* bcc Nb(110)/cubic Y3Al5O12(110) stack: r2SCAN+rVV10 (remark: this method failed a lab check: work of separation) work of separation per unit area 1.98 J/m2
* cubic Sc2O3(110)/SiO2(100) [I-42d] stack: r2SCAN+rVV10 work of separation per unit area 1.32 J/m2, interfacial dipole energy -2.58 eV
* SiO2(001) [P4_32_12]/rock-salt LuN(100) stack: r2SCAN+rVV10 work of separation per unit area 1.50 J/m2
* Sb(0001) on C(0001) (graphite structure): r2SCAN+rVV10 (remark: this method failed its lab check) interface separation energy 0.27 J/m2, work of adhesion (capped at twice the metal surface energy) 0.27 J/m2; vs experiment: Sb on C (diamond): work of adhesion = 0.18 J/m² (liquid metal, contact angle)
* C49 ZrSi2(010)/tetragonal Ca3BN3(110) stack: r2SCAN+rVV10 (remark: this method failed a lab check: work of separation) work of separation per unit area 1.86 J/m2
* SiO2(100) [I-42d]/tetragonal LaCuOSe(100) stack: r2SCAN+rVV10 work of separation per unit area 0.74 J/m2, interfacial dipole energy 2.00 eV
* wurtz-kesterite Ag2ZnSiS4(010)/hexagonal SrTa4O11(10-12) stack: r2SCAN+rVV10 work of separation per unit area 0.91 J/m2, interfacial dipole energy 1.09 eV
* tetragonal NbAs(001)/anti-Ruddlesden–Popper Ca4Bi2O(001) stack: r2SCAN+rVV10 (remark: this method failed a lab check: work of separation) work of separation per unit area 0.80 J/m2
* TiO2(110) [P4_2/mnm]/cubic Si(111) stack: r2SCAN+rVV10 work of separation per unit area 1.61 J/m2, interfacial dipole energy 0.05 eV
* P-43m Cu3TaSe4(100) on F-43m BeSe(100): r2SCAN+rVV10 work of separation per unit area 0.41 J/m2
* interface between Ni(001) and LiAlO2(100): r2SCAN+rVV10 (remark: this method failed a lab check: a work of adhesion's change between two substrates) interface separation energy 1.35 J/m2, work of adhesion (capped at twice the metal surface energy) 1.35 J/m2
* cubic Si(111)/InSe(0001) [P-6m2] stack: r2SCAN+rVV10 work of separation per unit area 0.78 J/m2, interfacial dipole energy -0.87 eV